DFT results

compound	symmetry	system	theory	remark	result
fluorinated monoclinic HfO2(-111) with a surface F density of 18.3 × 10¹⁴ cm⁻²	-	O atom (bonded to H and C; donating an H bond to F) of intact adsorbed HCOOH, coverage 0.76 per nm²	HSE06 ΔSCF on r²SCAN+rVV10 geometries	not checked against measurements; the surface is metastable, as it has a lower form; a bond of the surface opens	core-level O 1s binding-energy shift (relative to O bonded to H and C in gaseous HCOOH) 0.27 eV
molybdenite (MoS2)	P6_3/mmc	In-on-Mo substitution (In_Mo)	r²SCAN+rVV10 with HSE06 band edges	a lower state may be missing; such peaks were too low in GaN; this method missed its lab check on levels	emission peak if radiative (electron capture at charge 0) 0.92 eV
bare Ru(0001) surface	-	reaction RuO4 → RuO4* (between the inhibitors) at a full inhibitor layer of butanal (bound by butanal → C4H7O* + ½ H2; 3.8 per nm²), 1.57 nm² cell	r²SCAN+rVV10	not checked against measurements; the inhibitors move aside, over an unknown barrier	reaction energy (from the separated reactants to the adsorbed products) -3.57 eV
gaseous aniline	-	-	r²SCAN-D4//ωB97X-D3(BJ)	-	adiabatic ionization energy 7.46 eV
MoBr3 adsorbed on Mo(321)	-	-	r²SCAN+rVV10//rev-vdW-DF2	the same calculation in rev-vdW-DF2 missed its lab check; some starts fell apart, so it may be short-lived	adsorption energy (negative if bound) -6.06 eV; formation energy (against Mo(s), HBr(g) and H2(g)) -5.62 eV
wurtzite Al0.75Sc0.25N containing 8.33 at.% yttrium relative to total cations	-	stress-free, one quasi-random Al32Sc12Y4N48 cell, single domain	LDA	not checked against measurements	elastic constant C11 290 GPa; elastic constant C12 156 GPa; elastic constant C13 135 GPa; elastic constant C33 208 GPa; elastic constant C44 94 GPa
amorphous In-Ga-Zn oxide (In:Ga:Zn = 3:1:2)	-	In atom (neighbours O at 2.08, 2.10, 2.13, 2.21, 2.35 and 2.56 Å; nearest metal Zn at 3.08 Å; 3.9 Å from the defect) at interstitial H (charge 0; as H on metal; nearest metals Zn at 1.7 Å, Zn at 1.9 Å, Zn at 2.7 Å, In at 3.0 Å and Zn at 3.1 Å)	r2SCAN	a learned potential made the glass; the structure isn't a minimum in HSE06; this form is never the stable one in HSE06	net s spin on the atom (in its PAW sphere) 0.003 electrons; net p spin on the atom (in its PAW sphere) 0.003 electrons; net d spin on the atom (in its PAW sphere) 0.002 electrons
gaseous RhO(acac)(CO)	-	acac: acetylacetonate	PW6B95-D3(BJ)//ωB97X-D3(BJ)	the singlet is spin-contaminated, so the true gap may be twice this	energy of the singlet relative to the triplet 31.2 kJ/mol
gaseous RuH(CO)4	-	name: tetracarbonylhydridoruthenium	ωB97M-V without VV10//ωB97X-D3(BJ)	not checked against measurements	mean static electronic polarizability 14.7 Å³
amorphous In-Zn-O with In:Zn = 1:2	-	In atom (neighbours O at 2.13, 2.14, 2.15, 2.15, 2.27 and 2.36 Å; nearest metal Zn at 3.08 Å; 6.1 Å from the defect) at an O vacancy holding one H (charge 0; as H on metal; the missing O was bonded to 4 Zn; nearest metals Zn at 1.7 Å, Zn at 1.8 Å, Zn at 2.3 Å, Zn at 3.2 Å and Zn at 3.4 Å)	HSE06 on r²SCAN geometries	a learned potential made the glass; this form is never the stable one in HSE06	net s spin on the atom (in its PAW sphere) 0.001 electrons; net p spin on the atom (in its PAW sphere) 0.000 electrons; net d spin on the atom (in its PAW sphere) 0.000 electrons
a-SiO2 (4.1 OH/nm²)	-	reaction O-[C2H6ClSi]* + MoCl5 → O-MoCl4* + [C2H6ClSi]Cl at a full inhibitor layer of dichlorodimethylsilane (bound by SiMe2Cl2 + H* → SiC2H6Cl* + HCl; 2.8 per nm²), 1.45 nm² cell	rev-vdW-DF2//r²SCAN+rVV10	not checked against measurements; an unconfirmed saddle; one patch of a glass that a learned potential made; the slab has a lower form	transition-state energy (relative to the separated reactants) 2.05 eV; activation barrier (from the adsorbed state) 2.51 eV
Pbcn Hf0.5Zr0.5O2 (010) slab in vacuum (6 cation layers)	-	indexed on a 4.9 × 5.7 × 5.2 Å cell, Hf and Zr in alternate planes, bare	r²SCAN+rVV10	not checked against measurements; the k-mesh can miss a band edge	electron affinity (from the bulk band edge, face with the higher vacuum level) 2.83 eV; electron affinity (from the bulk band edge, face with the lower vacuum level) 2.51 eV
amorphous Si2N2O	-	one H2 molecule, at one cell's bottleneck, in a ring of 7 Si, 5 N and 2 O atoms, centred 1.96 Å from the nearest atom of the undisturbed glass, closest contact H to O 1.99 Å	rev-vdW-DF2 on r²SCAN+rVV10 geometries	not checked against measurements; a learned potential made the glass	barrier to permeation (highest point of the easiest path through the glass, relative to the free gas) 1.19 eV; barrier to diffusion (highest point of the easiest path through the glass, relative to the lowest site) 1.10 eV
bare Co(0001) surface	-	reaction Ru(tmm)(CO)3 → Ru(tmm)(CO)2* + CO* (Ru(tmm)(CO)3 = tricarbonyl(trimethylenemethane)ruthenium) at a full inhibitor layer of aniline (bound by aniline → C6H6N* + ½ H2; 2.0 per nm²), less one molecule per cell,, 1.47 nm² cell, gas at 10 Pa	transition-state theory on rev-vdW-DF2//r²SCAN+rVV10	not checked against measurements; from a constrained structure, not a true saddle; with estimated vibrations	log10 of the reaction probability per collision (250 °C) 0.0
the gas-phase dissociative electron attachment e⁻ + GeMe3(NMe2) → GeMe3 + NMe2⁻	-	-	r²SCAN-D4//ωB97X-D3(BJ)	not checked against measurements	thermochemical threshold energy at 0 K 2.54 eV
amorphous Al2O3 with 7.2 OH per nm²	-	reaction O-[C4H12NSi]* + Hf(NMe2)4 → O-Hf(NMe2)3* + [C4H12NSi]NMe2 (Hf(NMe2)4 = tetrakis(dimethylamido)hafnium) at a full inhibitor layer of bis(dimethylamino)dimethylsilane (bound by SiMe2(NMe2)2 + H* → SiC4H12N* + C2H7N; 1.8 per nm²), less one molecule per cell,, 1.11 nm² cell, gas at 10 Pa	transition-state theory on optB88-vdW//r²SCAN+rVV10	not checked against measurements; crowded by its periodic images; from a constrained structure, not a true saddle; one patch of a glass that a learned potential made; the slab has a lower form; with estimated vibrations	log10 of the net rate per site in s⁻¹, ignoring competing reactions (150 °C) -6.9; log10 of the net rate per site in s⁻¹, ignoring competing reactions (250 °C) -5.9; log10 of the net rate per site in s⁻¹, ignoring competing reactions (350 °C) -5.8